compound & system & method & remark & result \\
\hline
a-In–Ga–Zn–O with cation ratio In:Ga:Zn = 3:1:1 & In atom (bonded to 5 O; 2.92 Å from the defect) at an O vacancy holding two H (charge +2; as one H on metal and a hydroxyl; the missing O was bonded to 1 In and 3 Zn; nearest metals In at 2.0 Å, Zn at 2.1 Å, Zn at 2.3 Å, Zn at 2.8 Å and Zn at 3.1 Å) & HSE06 on r²SCAN geometries & such values missed their lab check, which had only other elements; a learned potential made the glass & indium-115 quadrupolar coupling C_Q 246 MHz \\
a-InGaZnO4 obtained at a quenching rate of 3 K ps⁻¹ & In atom (bonded to 6 O at 2.05 to 2.42 Å), quenched structure 3, no defects & HSE06 on r²SCAN geometries & such values missed their lab check, which had only other elements; a learned potential made the glass & indium-115 quadrupolar coupling C_Q 290 MHz \\
amorphous In2O3 & In atom (bonded to 5 O; to 6 O without the defect; 3.84 Å from the defect) at an O vacancy (charge +2; the missing O was bonded to 3 In; nearest metals In at 2.5 Å, In at 2.9 Å, In at 3.2 Å, In at 3.6 Å and In at 3.8 Å) & r²SCAN & such values missed their lab check, which had only other elements; a learned potential made the glass; includes a lasting rearrangement of the glass & indium-115 quadrupolar coupling C_Q -211 MHz; EFG tensor asymmetry 0.24 \\
a-In–Ga–Zn–O with cation ratio In:Ga:Zn = 5:1:6 & In atom (bonded to 5 O; to 6 O without the defect; 2.78 Å from the defect) at an O vacancy (charge +2; the missing O was bonded to 4 In; nearest metals In at 1.8 Å, In at 2.2 Å, In at 2.2 Å, In at 2.8 Å and In at 3.6 Å) & HSE06 on r²SCAN geometries & such values missed their lab check, which had only other elements; a learned potential made the glass; includes a lasting rearrangement of the glass & indium-115 quadrupolar coupling C_Q 259 MHz \\
a-In-Ga-O (cation ratio In:Ga = 1:2) & In atom (bonded to 6 O; 2.65 Å from the defect) at interstitial H (charge -1; as a hydroxyl; nearest metals In at 2.4 Å, In at 2.7 Å, In at 2.7 Å, In at 2.8 Å and In at 3.0 Å) & LAK on r²SCAN geometries & such values missed their lab check, which had only other elements; a learned potential made the glass; it may ionize in a larger cell; metals trap two of the electrons, and in HSE06 such forms are almost never as stable as charge +1; includes a lasting rearrangement of the glass & indium-115 quadrupolar coupling C_Q -185 MHz \\
a-In–Ga–Zn–O with cation ratio In:Ga:Zn = 3:1:2 & In atom (bonded to 5 O and 1 H; to 6 O without the defect; 1.99 Å from the defect) at an O vacancy holding one H (charge +1; as H on metal; the missing O was bonded to 2 In, 1 Ga and 1 Zn; nearest metals In at 2.0 Å, In at 2.2 Å, Ga at 2.3 Å, Zn at 2.9 Å and Ga at 3.3 Å) & HSE06 on r²SCAN geometries & such values missed their lab check, which had only other elements; a learned potential made the glass; the sign means little, as η is near 1 & indium-115 quadrupolar coupling C_Q 149 MHz \\
a-In–Ga–Zn–O with cation ratio In:Ga:Zn = 2:1:1 & In atom (bonded to 6 O; 3.92 Å from the defect) at an O vacancy (charge 0; the missing O was bonded to 2 In, 1 Ga and 1 Zn; nearest metals Zn at 1.4 Å, In at 2.3 Å, In at 2.4 Å, Ga at 2.4 Å and Zn at 3.5 Å) & LAK on r²SCAN geometries & such values missed their lab check, which had only other elements; a learned potential made the glass; it may ionize in a larger cell & indium-115 quadrupolar coupling C_Q 343 MHz \\
amorphous In-Ga-Zn oxide (In:Ga:Zn = 10:1:1) & In atom (bonded to 6 O; 3.89 Å from the defect) at an O vacancy holding two H (charge +2; as one H on metal and a hydroxyl; the missing O was bonded to 3 In and 1 Zn; nearest metals In at 1.9 Å, In at 2.3 Å, Zn at 2.6 Å, In at 2.8 Å and In at 3.4 Å) & r²SCAN & such values missed their lab check, which had only other elements; a learned potential made the glass & indium-115 quadrupolar coupling C_Q -197 MHz; EFG tensor asymmetry 0.10 \\
a-In-Ga-O (cation ratio In:Ga = 1:1) & In atom (bonded to 6 O; to 5 O without the defect; 2.57 Å from the defect) at interstitial H (charge -1; as a hydroxyl; nearest metals Ga at 2.4 Å, In at 2.6 Å, In at 2.7 Å, Ga at 2.8 Å and Ga at 2.9 Å) & r²SCAN & such values missed their lab check, which had only other elements; a learned potential made the glass; the structure isn't a minimum in HSE06; metals trap two of the electrons, and in HSE06 such forms are almost never as stable as charge +1; includes a lasting rearrangement of the glass & indium-115 quadrupolar coupling C_Q -104 MHz; EFG tensor asymmetry 0.67 \\
a-In-Zn-O (cation ratio In:Zn = 5:1) & In atom (bonded to 6 O at 2.09 to 2.42 Å), quenched structure 1, no defects & HSE06 on r²SCAN geometries & such values missed their lab check, which had only other elements; a learned potential made the glass; the sign means little, as η is near 1 & indium-115 quadrupolar coupling C_Q 118 MHz \\
a-In–Ga–Zn–O with cation ratio In:Ga:Zn = 1:1:2 & In atom (with a share of the trapped electrons; neighbours O at 2.09, 2.12 and 2.15 Å; nearest metal Zn at 2.65 Å; 2.56 Å from the defect) at interstitial H (charge -1; as a hydroxyl; nearest metals In at 2.5 Å, In at 2.6 Å, Zn at 2.6 Å, Zn at 2.8 Å and In at 2.9 Å) & r²SCAN & such values missed their lab check, which had only other elements; a learned potential made the glass; metals trap two of the electrons, and in HSE06 such forms are almost never as stable as charge +1 & indium-115 quadrupolar coupling C_Q 267 MHz; EFG tensor asymmetry 0.48 \\
a-In-Zn-O (cation ratio In:Zn = 1:3) & In atom (bonded to 5 O; 2.78 Å from the defect) at interstitial H (charge +1; as a hydroxyl; nearest metals Zn at 2.2 Å, Zn at 2.3 Å, In at 2.7 Å, In at 2.8 Å and Zn at 2.9 Å) & r²SCAN & such values missed their lab check, which had only other elements; a learned potential made the glass & indium-115 quadrupolar coupling C_Q -218 MHz; EFG tensor asymmetry 0.61 \\
a-In-Zn-O (cation ratio In:Zn = 1:1) & In atom (bonded to 5 O; 2.98 Å from the defect) at interstitial H (charge +1; as a hydroxyl; nearest metals Zn at 2.2 Å, Zn at 2.4 Å, Zn at 2.5 Å, In at 2.6 Å and In at 2.7 Å) & HSE06 on r²SCAN geometries & such values missed their lab check, which had only other elements; a learned potential made the glass; includes a lasting rearrangement of the glass & indium-115 quadrupolar coupling C_Q -375 MHz \\
a-In–Ga–Zn–O with cation ratio In:Ga:Zn = 5:1:3 & In atom (bonded to 6 O at 2.11 to 2.37 Å), quenched structure 1, no defects & LAK on r²SCAN geometries & such values missed their lab check, which had only other elements; a learned potential made the glass & indium-115 quadrupolar coupling C_Q 217 MHz \\
a-In–Ga–Zn–O with cation ratio In:Ga:Zn = 4:2:3 & In atom (bonded to 6 O at 2.13 to 2.38 Å), quenched structure 4, no defects & LAK on r²SCAN geometries & such values missed their lab check, which had only other elements; a learned potential made the glass & indium-115 quadrupolar coupling C_Q 232 MHz \\
a-In–Ga–Zn–O with cation ratio In:Ga:Zn = 4:1:1 & In atom (neighbours O at 2.15, 2.15, 2.16, 2.18, 2.20 and 2.25 Å; nearest metal Ga at 3.14 Å; 2.71 Å from the defect) at interstitial H (charge +1; as a hydroxyl; nearest metals Zn at 2.2 Å, Zn at 2.3 Å, In at 2.7 Å, In at 2.7 Å and In at 2.8 Å) & LAK on r²SCAN geometries & such values missed their lab check, which had only other elements; a learned potential made the glass; includes a lasting rearrangement of the glass & indium-115 quadrupolar coupling C_Q 85 MHz; EFG tensor asymmetry 0.54 \\